At the HSE06 level, Cd2MgO4Zn in Cm, #8 shows a theoretical electronic band gap of 1.7 eV. According to vdW-DF2, AlCu2Ti in Fm-3m, #225 (+3% axial strain in the [110] direction) has a theoretical electronic band gap of 0.0 eV.